Computed values

Ca2Rh4Sb3Sc in P-4m2
functional: r2SCAN
unscreened intraband plasma energy: 2.71 eV
lowest plasmon energy: 14.36 eV
percentage of solar radiation absorbed by an opaque slab: 49 %
luminous transmittance T_lum for a 10 nm thin film: 33 %
energy width ΔE of the hyperbolic window: 0.00 eV
average interband ε₂ between 800 and 2500 nm: 30

Ho2NiAs2 in P63/mmc
functional: r2SCAN
unscreened intraband plasma energy: 2.14 eV
lowest principal unscreened plasma frequency: 1.68 eV
lowest plasmon energy: 0.56 eV
width of the transparent window on the high-energy side of the plasmon: 0.00 eV
percentage of solar radiation absorbed by an opaque slab: 57 %
luminous transmittance T_lum for a 10 nm thin film: 35 %

Al3Cu2Ni in P4/mmm
functional: r2SCAN
unscreened intraband plasma energy: 6.45 eV
lowest principal unscreened plasma frequency: 6.28 eV
lowest plasmon energy: 16.83 eV
−Re(ε)/Im(ε) at a wavelength of 633 nm: 0.27
percentage of solar radiation absorbed by an opaque slab: 34 %
luminous transmittance T_lum for a 10 nm thin film: 16 %

As2Bi2GaNi7 in I4/mmm
functional: r2SCAN
unscreened intraband plasma energy: 4.37 eV
lowest principal unscreened plasma frequency: 2.51 eV
lowest plasmon energy: 17.29 eV
−Re(ε)/Im(ε) at a wavelength of 633 nm: 0.44
percentage of solar radiation absorbed by an opaque slab: 32 %
luminous transmittance T_lum for a 10 nm thin film: 22 %

La6S5Sn in C2/m
functional: r2SCAN+rVV10
unscreened intraband plasma energy: 3.39 eV
lowest principal unscreened plasma frequency: 3.20 eV
lowest plasmon energy: 11.70 eV
−Re(ε)/Im(ε) at a wavelength of 633 nm: 0.01
percentage of solar radiation absorbed by an opaque slab: 55 %
luminous transmittance T_lum for a 10 nm thin film: 59 %

AgLa2Mg in P4/mmm
functional: r2SCAN
unscreened intraband plasma energy: 3.62 eV
lowest plasmon energy: 4.89 eV
width of the transparent window on the high-energy side of the plasmon: 0.00 eV
−Re(ε)/Im(ε) at a wavelength of 633 nm: 0.52
percentage of solar radiation absorbed by an opaque slab: 40 %
luminous transmittance T_lum for a 10 nm thin film: 31 %

CuRhSr4Zn2 in P-6m2
functional: r2SCAN+rVV10
unscreened intraband plasma energy: 3.05 eV
lowest principal unscreened plasma frequency: 2.88 eV
lowest plasmon energy: 5.08 eV
−Re(ε)/Im(ε) at a wavelength of 633 nm: 0.80
percentage of solar radiation absorbed by an opaque slab: 36 %
luminous transmittance T_lum for a 10 nm thin film: 46 %

Ba3Lu2O7 in I4/mmm
functional: r2SCAN
unscreened intraband plasma energy: 2.11 eV
lowest principal unscreened plasma frequency: 0.40 eV
lowest plasmon energy: 1.46 eV
width of the transparent window on the high-energy side of the plasmon: 0.00 eV
−Re(ε)/Im(ε) at a wavelength of 633 nm: 0.69
percentage of solar radiation absorbed by an opaque slab: 65 %

Fe7Mn2 in P-3m1
functional: r2SCAN
unscreened intraband plasma energy: 5.57 eV
lowest principal unscreened plasma frequency: 5.49 eV
lowest plasmon energy: 6.99 eV
−Re(ε)/Im(ε) at a wavelength of 633 nm: 0.01
percentage of solar radiation absorbed by an opaque slab: 40 %
luminous transmittance T_lum for a 10 nm thin film: 31 %

Ba3Sn3Zn2 in Cmcm
functional: r2SCAN
unscreened intraband plasma energy: 1.84 eV
lowest principal unscreened plasma frequency: 1.09 eV
lowest plasmon energy: 10.05 eV
percentage of solar radiation absorbed by an opaque slab: 54 %
luminous transmittance T_lum for a 10 nm thin film: 30 %
energy width ΔE of the hyperbolic window: 0.14 eV

HfLaN3Nb in P21/m
functional: r2SCAN
unscreened intraband plasma energy: 2.56 eV
lowest principal unscreened plasma frequency: 1.84 eV
lowest plasmon energy: 13.79 eV
percentage of solar radiation absorbed by an opaque slab: 60 %
luminous transmittance T_lum for a 10 nm thin film: 42 %
energy width ΔE of the hyperbolic window: 0.00 eV

Ho5In3 in P63/mcm
functional: r2SCAN
unscreened intraband plasma energy: 1.74 eV
lowest principal unscreened plasma frequency: 1.65 eV
lowest plasmon energy: 12.63 eV
−Re(ε)/Im(ε) at a wavelength of 633 nm: 0.12
percentage of solar radiation absorbed by an opaque slab: 46 %
luminous transmittance T_lum for a 10 nm thin film: 32 %